## AcCe3K4Se8 (R-3m, rhombohedral)
r²SCAN+rVV10 results
nearest-neighbour Ce–Se distance: 3.00 Å
nearest-neighbour Ac–Se distance: 3.09 Å
nearest-neighbour K–Se distance: 3.27 Å

## BrCs2Te (Cmcm, orthorhombic)
r²SCAN+rVV10 results
minimum Te–Te interatomic distance: 3.04 Å
nearest-neighbour Cs–Br distance: 3.50 Å

## F2OSi (Pbcm, orthorhombic)
r²SCAN+rVV10 results
nearest-neighbour Si–F distance: 1.57 Å
nearest-neighbour Si–O distance: 1.60 Å

## Au3Cu2Ga (Cmmm, orthorhombic)
DFT (r2SCAN) results
nearest-neighbour Cu–Au distance: 2.65 Å
nearest-neighbour Au–Ga distance: 2.66 Å

## C6H8NO3P (P21, monoclinic)
r²SCAN+rVV10 results
nearest-neighbour H–O distance: 1.02 Å
nearest-neighbour H–N distance: 1.05 Å
nearest-neighbour C–H distance: 1.08 Å
minimum C–C interatomic distance: 1.39 Å
nearest-neighbour P–O distance: 1.51 Å

## Cl8Co2RbSb (R-3, rhombohedral)
r²SCAN+U+rVV10 results
nearest-neighbour Co–Cl distance: 2.20 Å
nearest-neighbour Sb–Cl distance: 2.66 Å
nearest-neighbour Rb–Cl distance: 3.60 Å

## Cs3H4K (Cmmm, orthorhombic)
r²SCAN+rVV10 results
nearest-neighbour K–H distance: 2.94 Å
nearest-neighbour Cs–H distance: 3.07 Å

## NaTl3Th2Se6 (C2/m)
r²SCAN+rVV10 results
nearest-neighbour Th–Se distance: 2.75 Å
nearest-neighbour Na–Se distance: 3.01 Å
nearest-neighbour Tl–Se distance: 3.20 Å

## CdCrO6Pu (P-31c, trigonal)
r²SCAN+U results
nearest-neighbour Cr–O distance: 1.97 Å
nearest-neighbour Pu–O distance: 2.02 Å
nearest-neighbour Cd–O distance: 2.30 Å

## BMg2Pd6 (Fm-3m, cubic)
DFT (r2SCAN) results
nearest-neighbour Pd–B distance: 2.06 Å
nearest-neighbour Mg–Pd distance: 2.85 Å

## Y2PtGa (P4/mmm)
DFT (r2SCAN) results
nearest-neighbour Y–Pt distance: 3.02 Å
nearest-neighbour Y–Ga distance: 3.10 Å

## B2GaRu5W2 (P4/mbm, tetragonal)
DFT (r2SCAN) results
nearest-neighbour Ru–B distance: 2.13 Å
nearest-neighbour Ru–Ga distance: 2.55 Å
nearest-neighbour W–B distance: 2.57 Å

## Rb4AuBr3 (Cmmm)
r²SCAN+rVV10 results
nearest-neighbour Rb–Br distance: 3.41 Å
nearest-neighbour Rb–Au distance: 3.43 Å

## Co2GaNiSc4 (R-3m, rhombohedral)
DFT (r2SCAN) results
nearest-neighbour Sc–Ni distance: 2.71 Å
nearest-neighbour Sc–Co distance: 2.74 Å
nearest-neighbour Sc–Ga distance: 2.81 Å

## Ba2ScHO3 (P4/nmm)
DFT (r2SCAN) results
nearest-neighbour Sc–O distance: 2.00 Å
nearest-neighbour Sc–H distance: 2.57 Å
nearest-neighbour Ba–O distance: 2.64 Å

## Fe15Rh (Pm-3m, cubic)
DFT (r2SCAN) results
minimum Fe–Fe interatomic distance: 2.47 Å
nearest-neighbour Fe–Rh distance: 2.52 Å

## BaBiCaLaO6 (P42/nnm, tetragonal)
DFT (r2SCAN) results
nearest-neighbour Bi–O distance: 2.10 Å
nearest-neighbour Ca–O distance: 2.28 Å
nearest-neighbour La–O distance: 2.39 Å
nearest-neighbour Ba–O distance: 2.75 Å

## O4SrU (Pbcm, orthorhombic)
DFT (r2SCAN) results
nearest-neighbour U–O distance: 1.90 Å
nearest-neighbour Sr–O distance: 2.50 Å

## AuBr3H4N (Pmc21, orthorhombic)
r²SCAN+rVV10 results
nearest-neighbour N–H distance: 1.03 Å
nearest-neighbour H–Br distance: 2.45 Å
nearest-neighbour Au–Br distance: 2.46 Å

## Ag2Cs2S4Th (C2/m, monoclinic)
r²SCAN+rVV10 results
nearest-neighbour Ag–S distance: 2.56 Å
nearest-neighbour Th–S distance: 2.80 Å
nearest-neighbour Cs–S distance: 3.49 Å

## Au2GaMg8 (C2/m, monoclinic)
DFT (r2SCAN) results
nearest-neighbour Mg–Au distance: 2.72 Å
nearest-neighbour Mg–Ga distance: 2.77 Å

## Np2PaS6Tl3 (C2/m, monoclinic)
r²SCAN+rVV10 results
nearest-neighbour Pa–S distance: 2.76 Å
nearest-neighbour Np–S distance: 2.81 Å
nearest-neighbour Tl–S distance: 3.22 Å

## Rb4N2Cl3 (C2/c)
r²SCAN+rVV10 results
minimum N–N interatomic distance: 1.17 Å
nearest-neighbour Rb–N distance: 2.89 Å
nearest-neighbour Rb–Cl distance: 3.16 Å

## BaNaO3Tl (C2/c, monoclinic)
DFT (r2SCAN) results
nearest-neighbour Tl–O distance: 2.15 Å
nearest-neighbour Na–O distance: 2.29 Å
nearest-neighbour Ba–O distance: 2.82 Å